Computed values

NH2/NH-terminated amorphous Si3N4 (4.3 NH2/nm², 4.3 NH/nm²), reaction [C5H7O2]* + HfCp(OMe)3 → OMe* + [C5H7O2]Hf(C5H5)(OMe)2 (HfCp(OMe)3 = (cyclopentadienyl)trimethoxohafnium) at a full inhibitor layer of acetylacetone (enol) (bound by Hacac + NH2* → C5H7O2* + NH3; 3.4 per nm²), less one molecule per cell,, 1.16 nm² supercell, gas pressure 10 Pa by transition-state theory on r2SCAN+rVV10 (remark: not checked against measurements; an unconfirmed saddle; its edge-sharing tetrahedra may be unusually reactive; one patch of a glass that a learned potential made; the slab has a lower form; with estimated vibrations) → log10 of the net rate per site in s⁻¹ at 150 °C, ignoring competing reactions -28.6, log10 of the net rate per site in s⁻¹ at 250 °C, ignoring competing reactions -24.3, log10 of the net rate per site in s⁻¹ at 350 °C, ignoring competing reactions -21.3
reaction AlH(iPr-amd)* → Al(iPr-amd)* + H* on Co(0001), iPr-amd: N,N'-diisopropylacetamidinate by rev-vdW-DF2 → stretched Al-H bond length in the TS geometry (bond breaking) 1.84 Å, imaginary frequency of the transition state (magnitude, rigid slab) 107 cm-1, Bader charge on the adsorbate in the transition state (net) 0.15 e, zero-point energy contribution to the forward activation barrier -0.04 eV